ωB97M-V//r2SCAN+rVV10 gives the reaction Al(SCH3)2* + F* → Al vacancy + AlF(SCH3)2(g) at a top Al atom (originally bonded to 6 F) on six-coordinate site of α-AlF3(01-12) (1.92 nm^2 surface supercell) (remark: not checked against measurements) a desorption energy (E_des) of the etch product of 5.58 eV. r2SCAN+rVV10 gives the reaction Zr(OiPr)4* + 4 H* (on O) → Zr vacancy holding 4 H + Zr(OiPr)4(g) at a top Zr atom (originally bonded to 6 O) on bare monoclinic ZrO2(-111) (1.33 nm² cell) (remark: not checked against measurements; a state may be metastable; the last uptake includes an O atom's return to its site) a desorption energy (E_des) of the etch product of 4.38 eV.